the study of adsorption in BEEF-vdW (on RPBE's structures) run on Ti4NbC4 (C2/m), (31-2) surface finished: BEEF-vdW ensemble spread of the O* binding energy = 0.48 eV